Simulation summary

compound	space group	case	theory	remark	result
La3MnGaSe7	P63	neutral Se vacancy (site 2 of 3), 24-atom cell, from the pure elements	SevenNet-0 (machine-learned potential)	not the ground state	ΔEf 2.27 eV
Zr2CrN3	Immm	(010) surface, 4.5 Å film	DFT (PBEsol)	-	computed energy gap 0.00 eV
tetragonal Hf2 Ir1 Si2	P4/mbm	-	r2SCAN meta-GGA	-	DOS within ~0.2 eV of EF 0.368 states/eV per atom
BaZrWN4	P21/m	neutral N vacancy (site 2 of 3), 28-atom cell, from the pure elements	HSE06 hybrid DFT	-	ΔEf 3.25 eV
HfZr3V4C6N2	Pm	-	r2SCAN meta-GGA	-	volume per atom 10.7 A^3/atom
orthorhombic Ca1 Ga2 Sr1(010)	Amm2	6.2 Å thick	r2SCAN meta-GGA	doubtful: it includes the strain energy of another functional's geometry	specific surface energy 0.69 J/m^2
Pd3Au8	C2/m	-	PET-MAD-S 1.6 (machine-learned potential)	-	volume per atom 17.0 A^3/atom
Sc5Co2Au	Fmmm	Cu substituting for Au, 1 in 4	DFT (PBEsol)	-	ΔE_sub 1.56 eV
hexagonal As1 Fr3	P6₃/mmc	neutral O interstitial (Oᵢ), pure-element reservoirs, 24-atom supercell	HSE06 hybrid DFT	doubtful: it includes the strain energy of another functional's geometry	ΔEf -0.95 eV
tetragonal Mo2 Ta3 W1(101)	P4/mmm	6.1 Å thick	HSE06 hybrid DFT	-	computed energy gap 0.00 eV
monoclinic Cd4 S1 Se3(010)	C2/m	5.9 Å thick	HSE12s	doubtful: this k-mesh is coarse for a metal	work function φ 5.07 eV
trigonal In1 Se3 Y1	P3m1	Sb dopant on a Se site (Sb_Se) (next to 1 In), 1 out of 27	PBEsol0	-	total spin moment per cell 1 μ_B; max. atomic spin moment ms 0.450 μ_B